Computed values

We ran DD-RSH-CAM with spin-orbit coupling on monoclinic SrGa2As2 in P2/m, no. 10 and found that its calculated band gap E_g is 0.87 eV.

We ran r2SCAN+rVV10 on monoclinic Li3BiBr6 in C2/m, no. 12 and found that its rigidity modulus is 13 GPa and its modulus of elasticity is 31 GPa.

We ran HSEsol on tetragonal HfZn8Si7Sb16 in I-4, no. 82 and found that its total magnetic moment per atom is 0.00 μB per atom.

When monoclinic Li3PaS4 in P2/c, no. 13 is calculated with HSE, the calculated band gap E_g is 2.75 eV.